Calculations on a 2D sheet of NbCrSeS₃ with GGA-PBEsol yield a near-Fermi-level density of states (DOS, window half-width ≈ 0.4 eV) of 0.487 states/eV per atom, a spin polarisation near the Fermi level of 19.13 % and a largest single-site spin moment (m_max) of 2.137 Bohr magnetons.